DFT results

compound	symmetry	system	theory	lowest ω_opt(Γ) (< 0 if imaginary) [cm⁻¹]
As₂Ba₂Ca₂O	I4/mmm	-	HSE06	69.38
InO₄W	P2₁/c	[100] axis strained by -3.6%, remaining dimensions unchanged	r2SCAN	90.16